sodium indium bromide (Na4InBr5), (100)-oriented film, about 14 Å thick ({310} on the underlying cubic axes), with K for the outermost Na; r2SCAN; calculated minimum direct energy gap 2.539 eV
monoclinic intermetallic Co2NiCu3Al6 in Cm, point defect Zn_Cu (site 2 of 3), 1 in 9; BEEF-vdW (remark: doubtful); net spin magnetic moment per cell 1.123 μB